With DFT-r2SCAN, we obtain for TaW6Mo (P4/mmm, #123) a CIELAB lightness L* of 79, a CIELAB a* of 1, a CIELAB b* (+ yellow, − blue) of 2 and a C* of 2.